Computed values

K2Li2MoO4 (C2/m)
functional: PBEsol
avg. NN distance at the K site (5 neighbors): 2.637 Å